Simulation summary

* In2Sb2Te5Se, two-dimensional crystal: r2SCAN (remark: doubtful) ionization potential 5.46 eV